Computed values

## Cs2SSr2Te2 [C2/m]
r2SCAN results
average Sr-site bond length (first coordination sphere): 2.787 angstrom